According to rev-vdW-DF2, Al(CH3)2Cp adsorbed on Al/Cu-terminated θ-CuAl2(101) (remark: this method missed its lab check on binding energies) has a ΔG of adsorption at 200 °C and a pressure of 10 Pa, harmonic adsorbate model of 0.13 eV, a ΔG of adsorption at 300 °C and a pressure of 10 Pa, harmonic adsorbate model of 0.40 eV and a ΔG of adsorption at 400 °C and a pressure of 10 Pa, harmonic adsorbate model of 0.68 eV.
According to r2SCAN+rVV10//rev-vdW-DF2, Ni(tmeda)Cl2 adsorbed on Al-terminated Ni2Al3(10-11) (tmeda: tetramethylethylenediamine) (remark: the same calculation in rev-vdW-DF2 missed its lab check on binding energies; may be bound too weakly, as this method favours another spin) has a ΔG of adsorption at 200 °C and a pressure of 10 Pa, harmonic adsorbate model of -3.12 eV, a ΔG of adsorption at 300 °C and a pressure of 10 Pa, harmonic adsorbate model of -2.85 eV and a ΔG of adsorption at 400 °C and a pressure of 10 Pa, harmonic adsorbate model of -2.57 eV.
According to rev-vdW-DF2, AlH2Cl adsorbed on Al-terminated NiAl(100) (remark: this method missed its lab check on binding energies) has a ΔG of adsorption at 200 °C and a pressure of 10 Pa, harmonic adsorbate model of -1.39 eV, a ΔG of adsorption at 300 °C and a pressure of 10 Pa, harmonic adsorbate model of -1.14 eV and a ΔG of adsorption at 400 °C and a pressure of 10 Pa, harmonic adsorbate model of -0.89 eV.
At the RPBE//rev-vdW-DF2 level, Pt(CH3)2(CO)2 adsorbed on the Pt (111) facet (remark: the same calculation in rev-vdW-DF2 missed its lab check on binding energies) shows a ΔG of adsorption at 200 °C and a pressure of 10 Pa, harmonic adsorbate model of 0.33 eV, a ΔG of adsorption at 300 °C and a pressure of 10 Pa, harmonic adsorbate model of 0.61 eV and a ΔG of adsorption at 400 °C and a pressure of 10 Pa, harmonic adsorbate model of 0.90 eV.